| crystal | space group | system | functional | work function Φ [eV] |
|---|---|---|---|---|
| YScNi2Al (101) | Imm2 | terminated by Y over 2 Ni | DFT-r2SCAN | 2.50 |
| CuAu-type MgIn (001) | - | terminated by Mg over In | DFT-r2SCAN | 3.95 |